Computed values

Formula & System & Method & Remark & log₁₀ of the equilibrium fractional surface coverage of the undissociated molecule at 250 °C, reactions excluded \\
\hline
amorphous SiO$_2$ surface with an OH density of 4.1 nm⁻² & bis(ethylcyclopentadienyl)ruthenium adsorbed on a full inhibitor layer of (3-aminopropyl)triethoxysilane (bound by APTES + H* → SiC7H18NO2* + C2H6O; 1.4 per nm²), less one molecule per cell,, in-plane cell area 1.45 nm², pressure of the gas 10 Pa & transition-state theory on HSE06-D3(BJ)//r2SCAN+rVV10 & not checked against measurements; one patch of a glass that a learned potential made; the slab has a lower form; with estimated vibrations & -3.3 \\